* Cs4MnSe4 (space group Ccce, orthorhombic): r2SCAN+rVV10 magnetization M 0.3 μ_B/atom
* Na5Ni2(CO3)2(PO4)2 (space group Pm, monoclinic): r2SCAN+U average Bader charge of Na 0.89 e, average Bader charge of Ni 1.44 e, average Bader charge of C 2.38 e, average Bader charge of P 3.87 e, average Bader charge of O -1.42 e